First-principles data

compound & space group & case & functional & remark & top zone-centre optical mode [cm-1] \\
\hline
Sn2CaK2S4 & C2/m, #12 & +1.2% isotropic strain within the (100) plane & DFT (PBEsol) & without LO-TO splitting & 311 \\